DFT results

tetragonal (P42/nmc) HfO2 with Pb on 6.25% of the cation sites and compensating vacancies on 3.12% of the O sites, stress-free, one quasi-random Hf30Pb2O62 cell by LDA (remark: the same calculation in r2SCAN+rVV10 missed its lab check; the tetragonal cell is distorted, and is tetragonal only on average) → energy relative to the polar Pca21 phase 12.9 meV per formula unit
the gas-phase dissociative electron attachment e⁻ + AsH2Br → AsH2⁻ + Br by PBE0-D3(BJ)//ωB97X-D3(BJ) (remark: not checked against measurements) → thermochemical threshold energy at 0 K 1.48 eV
AlH3F* + TiF3* → TiHF3* + AlH2F* on Al3Ti(110) (Al termination) by optB88-vdW//rev-vdW-DF2 (remark: the same calculation in rev-vdW-DF2 missed its lab check) → activation barrier from the separately adsorbed reactants 0.31 eV
gaseous Ga(Me)3, from the crystal with space group C2/c, 8 formula units per primitive cell by rev-vdW-DF2 → dipole moment 0.00 D, mean Ga-C bond length 1.975 Å
the gas-phase dissociative ionization e⁻ + IrCp(cod) → IrCp + cod⁺ + 2 e⁻, cod: 1,5-cyclooctadiene by ωB97M-V//ωB97X-D3(BJ) (remark: not checked against measurements) → thermochemical threshold energy at 0 K 13.68 eV
BCl3 on the bare TiN(100) surface, coverage 0.86 per nm², intact by r2SCAN+rVV10 → shortest bond from adsorbate Cl to surface Ti 2.49 Å, shortest bond from adsorbate B to surface N 1.47 Å, largest change in B-Cl bond length on adsorption 0.246 Å
polar orthorhombic (Pca21) HfO2 with Mg on 3.12% of the cation sites and compensating vacancies on 1.56% of the O sites, (001) film at -1% biaxial strain, one quasi-random Hf31MgO63 cell, lowest unconstrained path found for polarization reversal in 32 formula units by PBEsol (remark: not checked against measurements; the path passes a structure below both polar states) → switching barrier 29.9 meV per formula unit
tetragonal HfO2, Nb(Hf) by r2SCAN with HSE06 band edges (remark: less sure for a partly filled d or f shell; the host's gap may be too narrow; this method missed its lab check) → transition level above valence band (+1/0) 4.13 eV, transition level below conduction band (+1/0) 2.24 eV, transition level above valence band (0/-1) 4.53 eV, transition level below conduction band (0/-1) 1.83 eV
Ta(N(CH3)2)(NH2) adsorbed on N-terminated ε-TaN(10-11) by r2SCAN+rVV10//rev-vdW-DF2 (remark: the same calculation in rev-vdW-DF2 missed its lab check) → formation energy (against Ta(s), CH4(g), NH3(g) and H2(g)) -0.57 eV
β-Ga2O3 in No. 12, Ge(Ga)-V(Ga) complex, charge 0, spin 1, on the Ga site with 4 O at a mean 1.84 Å and the Ga site with 4 O at a mean 1.84 Å, about C2h symmetry, nucleus: Ga with 4 O at 1.83 to 1.86 Å, 4.28 Å from the atom with the most spin, mean of 2 alike by HSE06 (remark: the isotropic part lacks core polarization) → isotropic ⁶⁹Ga hyperfine coupling a -1.99 MHz, axial ⁶⁹Ga hyperfine coupling b (A∥ = a + 2b) 0.16 MHz
reactant complex of the gas-phase reaction HfCpCl3 + SiH3OH → Hf(OSiH3)Cl3 + CpH, singlet; second reactant: a molecular model of a lone silanol, in its smallest model; surface modeled: silica by r2SCAN-D4//ωB97X-D3(BJ) (remark: not checked against measurements) → enthalpy at 298 K relative to the separated reactants -41.2 kJ/mol
H-transfer step from adsorbed IrH(PF3)4 to the Ir(111) surface, IrH(PF3)4* → Ir(PF3)4* + H* by harmonic transition-state theory on rev-vdW-DF2 (remark: this method missed its lab check on barriers; no saddle, as the path falls straight to the products; further bonds break past the saddle) → log10 of the forward rate constant in s⁻¹ (200 °C) 10.6, log10 of the forward rate constant in s⁻¹ (300 °C) 10.8, log10 of the forward rate constant in s⁻¹ (400 °C) 10.9, log10 of the backward rate constant in s⁻¹ (300 °C, per site at unit coverages) 3.0, log10 of the reaction probability per collision from the gas (300 °C) -1.7
SnH(OH2) + H⁻ channel of DEA to gaseous SnH2(OH2) by B2GP-PLYP-D3(BJ)//ωB97X-D3(BJ) (remark: not checked against measurements) → thermochemical threshold energy at 0 K 2.14 eV
Ni5Al3 in Cmmm, Ni on Al's site, site of multiplicity 4 and symmetry m2m, with the a axis shorter than b by r2SCAN + dilute-defect thermodynamics with r2SCAN vibrations (remark: not checked against measurements) → log10 of the equilibrium concentration per lattice site at 400 °C (stoichiometric crystal) -7.9, log10 of the equilibrium concentration per lattice site at 400 °C (0.2 at.% excess Al) -9.2, log10 of the equilibrium concentration per lattice site at 400 °C (0.2 at.% excess Ni) -6.7
amorphous SiO2 with 4.1 OH per nm², surface Si atom (bonded to 3 O, and to C of the adsorbate; 1.2 Å below the adsorbate-free surface's top heavy atom) beside reacted C2H2 (inserted into a surface Si-O bond), coverage 0.69 per nm² by r2SCAN+rVV10 (remark: one small patch, and a learned potential made the glass; the surface is metastable, as it has a lower form; other products may be lower) → shortest bond length Si-O 1.61 Å, longest bond length Si-O 1.66 Å, bond length Si-C (to the adsorbate) 1.84 Å
polar orthorhombic (Pca21) ZrO2 with La on 12.5% of the cation sites and Ta on 12.5% of the cation sites, stress-free, one quasi-random Zr24La4Ta4O64 cell by r2SCAN+rVV10 (remark: the polar phase is strongly distorted) → mean Born effective charge of La 4.30 e, mean Born effective charge of Zr 5.41 e, mean Born effective charge of Ta 6.24 e, mean Born effective charge of O -2.69 e